First-principles data

compound  system  theory  remark  ΔE_seg vs. mid-slab site (< 0 if segregation is favored) [eV per Al]
free-standing (001) slab of polar orthorhombic (Pca21) HfO2 with 6 cation layers  c polar, 52 Å² 1×2 cell, 2 × (OH⁻ on the P+ surface, H⁺ on the P− surface), 2 Al replacing Hf in the outermost cation layer at P+, 1 oxygen vacancy per cell  PBEsol on r²SCAN+rVV10 geometries  the same calculation in r2SCAN+rVV10 missed its lab check; includes a lasting rearrangement of the host; the doped film is only metastable with the dopants in the middle  -0.700